Calculated properties

monoclinic SbNS (P2$_{1}$/c)
functional: DFT (LDA)
electron effective mass: 0.61 m_e

Zr4Pd4SnGeSi2 (Pm)
functional: r2SCAN+rVV10
directionally averaged hole effective mass (harmonic mean): 0.520 m_e

monoclinic MgSb$_{2}$F$_{8}$ (C2/m)
functional: PET-MAD-S 1.6+D3(BJ) (machine-learned potential)
heat of formation: -2.85 eV/atom

monoclinic W$_{3}$Mo$_{2}$S$_{5}$Se$_{5}$ (Cm), sheet, 1 layer
functional: r2SCAN+D3(BJ)-ATM
heat of formation: -0.79 eV/atom

Ba5As2 (P-1)
functional: DFT (r2SCAN)
near-Fermi-level density of states (DOS, window half-width ≈ 0.4 eV): 0.841 states/eV per atom

CrB-type LaGa, (100) slab, 8.9 Å film
functional: hybrid DFT (HSE06)
theoretical band gap: 0.00 eV

tetragonal ordered In$_{0.625}$Ga$_{0.375}$Te (I4/mmm), $\mathrm{Te_{Ga}}^{0}$ defect (site 1 of 2), 32-atom cell, from the pure elements
functional: PET-OMat-S (machine-learned potential)
E$_{f}$: 0.36 eV

monoclinic K$_{2}$Li$_{2}$RhO$_{4}$ (C2/m)
functional: MS1
largest local magnetic moment (spin contribution): 0.591 μ_B

Ti4IrCu (P4/mmm), (110) surface, 8.5 Å film
functional: DFT (r2SCAN)
electron work function: 4.08 eV

cubic VMo (Fd$\bar{3}$m), (110) slab, 12.9 Å film
functional: r2SCAN+D3(BJ)-ATM
near-Fermi-level density of states (DOS, window half-width ≈ 0.2 eV): 0.941 states/eV per atom

tetragonal Mg$_{4}$RhCu (I422)
functional: PET-MAD-S 1.6 (machine-learned potential)
bulk modulus K: 63 GPa

orthorhombic AuCu$_{5}$ (Cmmm), (100) slab, 11.0 Å film
functional: hybrid DFT (HSE06)
theoretical band gap: 0.00 eV

monoclinic RbKBa$_{4}$Bi$_{2}$O$_{10}$ (C2/m)
functional: DFT (r2SCAN)
mixing energy relative to KBa$_{2}$BiO$_{5}$ and RbBa$_{2}$BiO$_{5}$ in the Immm structure: -0.025 meV/atom

cubic Nb$_{3}$V (Fm$\bar{3}$m)
functional: DFT (r2SCAN)
near-Fermi-level density of states (DOS, window half-width ≈ 0.2 eV): 1.575 states/eV per atom
mean Fermi speed: 4.593 10⁵ m/s

tetragonal NbCoAl$_{5}$ (P4/mmm)
functional: MS-B86bl
near-Fermi-level density of states (DOS, window half-width ≈ 0.4 eV): 0.487 states/eV per atom

orthorhombic GeS$_{2}$ (germanium(IV) sulfide) (Fdd2), vanadium on the Ge site (site 1 of 2), 1 in 12
functional: DFT (LDA)
remark: doubtful: it includes the strain energy of another functional's geometry
energy of substitution: -0.42 eV